MS0 run on Mo5Cr (C2/m) finished: density of states N(E) averaged over approximately EF ± 0.2 eV = 0.568 states/eV per atom
MACE-MPA-0 (machine-learned potential) run on Pb3SnO (Pm-3m) finished: volume per atom = 26.1 A^3/atom
DFT (PBEsol) run on Sn2SeTe, two-dimensional structure finished: E_vac − E_VBM = 4.05 eV
PBEsol+DMFT run on TiSnPt2S8 (P2/m) finished: largest lasting magnetic moment of any d shell in the paramagnetic regime = 0.024 Bohr magnetons, largest instantaneous d-shell moment m_inst = 1.415 Bohr magnetons, ratio of the quasiparticle effective mass to the band mass = 1.016
SevenNet-l3i5 (machine-learned potential) run on Mo3PbO8 (Immm) finished: volume per atom = 13.1 A^3/atom
r2SCAN meta-GGA run on TiGeO4 (I-4), under biaxial strain of +1.5% in the (001) plane finished: volume per atom = 21.0 A^3/atom
r2SCAN meta-GGA run on PbSiGe2 (Amm2) finished: density of states N(E) averaged over approximately EF ± 0.2 eV = 0.052 states/eV per atom
HSE06 hybrid DFT run on KNaZnCdSbP (P3m1) finished: optical absorption threshold at 10 per micron = 1.962 eV, reflectance at 589 nm = 30.54 %, real part of the complex refractive index at 589 nm = 3.368, extinction coefficient at 589 nm = 0.561, real part of the complex refractive index at 193 nm = 1.283, extinction coefficient at 193 nm = 1.499